Formula & System & Functional & In–P_LG distance (LG: leaving group) [angstrom] \\
\hline
intermediate in the aqueous oxidation of the In-P bond of InCl2(H2O)-PH2 (a cluster model of InP) by Br2 & 3 further explicit waters, etchant at 1 mol/L, multistep oxidation; at this point: with the bond whole and no new group other than water on the metal after the oxidant has split & B3LYP-D4/C-PCM & 2.774 \\
first intermediate in the aqueous cleavage of the In-P bond of In(OH)2(H2O)-PH2 (a cluster model of InP) by acetic acid & 3 further explicit waters, etchant at 1 mol/L, a path on which the metal first binds the new group; at this point: with the bond whole and a new group other than water on the metal & B3LYP-D4/C-PCM & 2.499 \\